First-principles data

| Crystal | Space group | Functional | Remark | Result |
|---|---|---|---|---|
| Sn3Pb3S2Se4 | #5 | SOGGA | - | formation energy -0.48 eV/atom |
| Ag2HgSiS2Se2 | Fmm2 | r2SCAN+SOC | - | hole mass (harmonic mean over directions) 0.678 m_e |
| Hf2Zr3N4 | #164 | hybrid DFT (HSE06) | doubtful: it includes the strain energy of another functional's geometry | formation energy -1.65 eV/atom |
| Sc2Au3In2 | #166 | DFT-PBEsol | - | volume 20.7 Å³/atom |